Calculated properties

Q: What does r²SCAN+rVV10 give for the reaction WF6 → WF5* + F* (dissociative adsorption) on (2×1) oxygen-covered Mo(110) surface at half-monolayer coverage in threefold sites (surface cell area 1.12 nm²)?
A: The ΔZPE_ads before reaction is 0.03 eV.

Task: estimate the HSE06 on r²SCAN geometries result for an O atom (bonded to 3 In; 3.42 Å from the defect) at interstitial H (charge -1; as a hydroxyl; nearest metals In at 2.5 Å, In at 2.5 Å, In at 2.6 Å, Zn at 2.9 Å and Ga at 3.1 Å) in amorphous InGaZnO4 (a-InGaZnO4) (remark: such values missed their lab check; a learned potential made the glass; metals trap two of the electrons, and in HSE06 such forms are almost never as stable as charge +1; includes a lasting rearrangement of the glass).
Answer: ¹⁷O QCC (C_Q) 5.45 MHz

Q: What does LDA give for polar orthorhombic (Pca21) ZrO2 with Ca on 3.12% of the cation sites and compensating vacancies on 1.56% of the O sites ((111) film at +3% biaxial strain, one quasi-random Zr31CaO63 cell) (remark: not checked against measurements)?
A: The mean strain-clamped static permittivity, electronic plus ionic is 31.6, the through-thickness static dielectric constant at fixed strain is 32.6, the tr(ε∞)/3 is 5.41, the long-axis (a) static dielectric constant, strain-clamped is 23.1, the low-frequency dielectric constant along [010], clamped cell is 32.5 and the εc at fixed strain (static, polar axis) is 39.3.

Task: estimate the ωB97X-D3(BJ) result for gaseous SiCl3(OiPr)⁻ (doublet, anion of: trichloro(isopropoxy)silane).
Answer: largest Cl–Si–O bond angle 104 °

Task: estimate the LAK ΔSCF on r²SCAN geometries result for an O atom (bonded to 2 Hf at 1.98 to 2.00 Å and 1 W at 2.12 Å; 2.2 Å into the amorphous HfO2 from the electrode's outer plane) in a stack of amorphous HfO2 MIM capacitor with W(110) electrodes (remark: atoms' shifts narrowly missed their lab check; one small model of the interface; the stack has a lower, rebuilt form; the oxide's binding energies are probably too high).
Answer: oxygen 1s photoelectron binding energy Eb below the Fermi level, calibrated to one experimental reference line 530.82 eV

Task: estimate the RPBE result for W at the Σ11 (113)[1-10] symmetric tilt grain boundary in fcc Cu (one solute atom per 0.85 nm²) (remark: only its sign in r2SCAN was checked against measurements).
Answer: solute-induced change in the work of separation per solute atom in the Rice-Wang model, solute staying where cleavage leaves it (negative = embrittling) 1.45 eV

Q: What does RPBE ΔSCF on r²SCAN+rVV10 geometries give for an N atom (bonded to H and 2 C) of gaseous N,N'-dimethylacetamidine (HMe-amd) (gas phase, single molecule)?
A: The nitrogen 1s ionisation energy referred to the vacuum level and calibrated against one measured line is 405.06 eV and the ΔBE(N 1s) vs. gas-phase NH3 (reference N bonded to 3 H) is -0.46 eV.

Task: estimate the LC-ωPBE-D3(BJ)/SMD//B3LYP-D4 result for the aqueous cleavage of the Ge-H bond of Ge(SiH3)F2-H (a cluster model of SiGe) by water (3 further explicit waters, in pure water, associative path) (remark: this method missed its lab check; the change with temperature is unreliable; ωB97M-V's barriers for Ge and SiGe are far above those from measured etch rates).
Answer: log10 of the Eyring rate constant per bond (s⁻¹) in pure water at 80 °C -6.4 and log10 of the Eyring rate constant per bond (s⁻¹) in pure water at 160 °C -4.3

Task: estimate the transition-state theory on optB88-vdW//r²SCAN+rVV10 result for (cyclopentadienyl)tris(dimethylamido)hafnium adsorbed on a full inhibitor layer of bis(dimethylamino)dimethylsilane (bound by SiMe2(NMe2)2 → SiC4H12N* + C2H6N*; 1.3 per nm²) on bare (110) face of tungsten (1.48 nm² slab cell, gas phase at 10 Pa) (remark: not checked against measurements; with estimated vibrations).
Answer: log10(equilibrium coverage) of the molecularly adsorbed species at 250 °C, as a fraction of sites and with reactions neglected -7.5

Q: What does r²SCAN with spin–orbit coupling + Boltzmann transport with a constant mean free path give for NbNiP (space group No. 62) (r²SCAN geometry, b < a < c setting) (remark: the same calculation in r2SCAN missed its lab check; the mean Hall coefficient's sign depends on the scattering that is assumed)?
A: The normal Hall coefficient at 295 K (low field along a, negative for n-type conduction) is 16.6 ×10⁻¹⁰ m³/C, the ordinary low-field Hall coefficient RH for B ∥ b at 295 K (negative for electrons) is 15.0 ×10⁻¹⁰ m³/C, the low-field ordinary RH (295 K, H ∥ c) is -25.5 ×10⁻¹⁰ m³/C and the ordinary Hall effect (OHE) coefficient averaged over orientations at 295 K (weak field, negative for electrons) is 2.02 ×10⁻¹⁰ m³/C.

Task: estimate the PBEsol result for the band of the bend of SiH bonded to three C (the highest in wavenumber of 3 such; one mode per cell) at the reacting site after the step SiH4(g) → SiH3* + H* (at two bonded surface atoms (bare Si and bare C)) on otherwise hydrogen-terminated 4H-SiC(11-20) surface (1.1 nm² supercell) (remark: the product may have lower forms).
Answer: harmonic wavenumber 867 cm^-1

Task: estimate the r²SCAN+rVV10 result for pseudomorphic Ni on monolayer h-BN (film thickness of 2 monolayers).
Answer: WF 5.38 eV, shortest adlayer–N(substrate) interatomic distance, first adlayer 2.12 Å, Bader charge per atom in the first layer 0.06 e, top-layer spin magnetic moment per atom (Hirshfeld, absolute value) 0.73 Bohr magnetons and εd − EF (top layer) -1.77 eV

Task: estimate the PBEsol result for the step along [010] on the (100) surface of Rh (space group Fm-3m) (unreconstructed, one layer high, from the vicinal (401) surface with terraces 7.5 Å wide, for the Rh atom with 6 neighbours within 3.20 Å).
Answer: atomic shift from the bulk-truncated position perpendicular to the vicinal plane (positive toward the vacuum) -0.15 Å, mean bond-length relaxation (d − d_bulk)/d_bulk -2.8 % and centroid of the occupied d-projected DOS with respect to EF -2.19 eV

Q: What does r²SCAN+rVV10 give for a C atom (bonded to 3 H and N; one of 8 alike) of intact adsorbed Zr(NMe2)4 on bare CoSi2(111), ending in a Si-Co-Si trilayer (coverage 0.91 per nm²)?
A: The d_C-H is 1.09 Å, the d_C-N is 1.48 Å and the height z (z = 0 at the top heavy atom of the adsorbate-free surface) is 2.5 Å.

Task: estimate the rev-vdW-DF2 result for As in place of one N atom 4.8 Å below the N-terminated ε-TaN(10-11) surface.
Answer: As height above the topmost atoms of the clean surface -4.76 Å, As off-centering distance 0.14 Å, shortest As–Ta distance 2.30 Å, Bader charge on As -0.98 e and maximum relaxation distance of any host atom 0.36 Å

Task: estimate the r2SCAN result for an O atom (bonded to 1 In and 2 Ga at 1.85 to 2.28 Å) in amorphous 2:2:1 indium-gallium-zinc oxide (pristine, quenched model 7) (remark: such values missed their lab check; a learned potential made the glass).
Answer: ¹⁷O QCC (C_Q) 5.96 MHz and electric-field-gradient (EFG) asymmetry η 0.30

Task: estimate the r²SCAN + T-matrix and Boltzmann transport result for a Na substitutional on Al in AlN (-2 charge state, 1 × 10²⁰ defects per cm³, excluding scattering by free carriers, isotropic average) (remark: this method missed its lab check on dopants that give free carriers; the defect's scattering is probably a little low).
Answer: κL (300 K, boundary MFP 20 nm) 28.0 W/m·K, κL (300 K, boundary MFP 100 nm) 58.3 W/m·K and κL (300 K, boundary MFP 1000 nm) 105 W/m·K

Task: estimate the harmonic transition-state theory on RPBE//rev-vdW-DF2 result for the reaction Al(CH3CH(CH2)CH3)2(Cp)* → Al(CH3CH(CH2)CH3)(Cp)* + CH3CH(CH2)CH3* on Al-terminated Al3Ti(110) (remark: the path may rise further; only an estimate, as no saddle converged).
Answer: lg(k_rev/s⁻¹) at 300 °C, site-normalised, unit coverages 0.9 and log10 of the reactive sticking probability at 300 °C -17.9

Q: What does harmonic transition-state theory on RPBE//rev-vdW-DF2 give for the carbon-depositing step CH2C* → CH2* + C* on silicon-terminated NiSi2(111) (remark: the surface itself rearranges; a much lower path may exist)?
A: The log10 kf(200 °C) in s⁻¹ is -15.1, the log10 kf(300 °C) in s⁻¹ is -10.1, the log10 kf(400 °C) in s⁻¹ is -6.6 and the lg(k_rev/s⁻¹) at 300 °C, site-normalised, unit coverages is 1.6.

Q: What does harmonic transition-state theory on rev-vdW-DF2 give for the reaction Al(Me-amd)Cl* → AlCl* + Me-amd* on Al/Ir-terminated IrAl(110) (Me-amd: N,N'-dimethylacetamidinate) (remark: this method missed its lab check on barriers)?
A: The log10 kf(200 °C) in s⁻¹ is 9.7, the log10 kf(300 °C) in s⁻¹ is 10.2, the log10 kf(400 °C) in s⁻¹ is 10.6 and the lg(k_rev/s⁻¹) at 300 °C, site-normalised, unit coverages is 10.8.

Task: estimate the transition-state theory on ωB97M-V//r²SCAN+rVV10 result for tetrakis(dimethylamido)hafnium adsorbed on a full inhibitor layer of acetylacetone (enol) (bound by Hacac + OH* → C5H7O2* + H2O; 3.6 per nm²) on amorphous Al2O3 with 7.2 OH/nm² (1.11 nm² slab cell, gas phase at 10 Pa) (remark: not checked against measurements; one patch of a glass that a learned potential made; the slab has a lower form; with estimated vibrations).
Answer: log10(equilibrium coverage) of the molecularly adsorbed species at 250 °C, as a fraction of sites and with reactions neglected -11.1

Q: What does PBE0-D3(BJ)//ωB97X-D3(BJ) give for the gas-phase dissociative electron attachment e⁻ + Si(vinyl)3 → Si(vinyl)2 + C2H3⁻ (remark: not checked against measurements)?
A: The minimum energy thermochemically required for the reaction at 0 K is 2.60 eV.

Task: estimate the r²SCAN+rVV10 result for Gd-doped tetragonal (P42/nmc) HfO2 with Gd on 6.25% of cation sites and compensating vacancies on 1.56% of O sites (εxx = εyy = +3% referred to the polar phase's (111) plane, this phase's own lowest-energy orientation, one SQS realization, Hf30Gd2O63) (remark: the tetragonal cell is distorted, and is tetragonal only on average).
Answer: average dynamical charge of Gd, Born (transverse) 3.99 e, average dynamical charge of Hf, Born (transverse) 5.15 e and average dynamical charge of O, Born (transverse) -2.58 e

Q: What does r2SCAN give for an N dangling bond (backed by three Al) near the interface of Al2O3 on Al0.25Ga0.75N(0001) (1.1 Å into the Al0.25Ga0.75N from interface 2, the N face, (000-1), of Al0.25Ga0.75N against Al2O3, total charge 0, reaction: N• + H2 → N-H + H) (remark: one path at one site in one model; the start was held apart, and is no minimum; the H2 is bound to the site; the released atom ends up bonded, not free; a doubtful saddle; no saddle lies above both ends; not checked against measurements)?
A: The forward barrier height is 0.00 eV.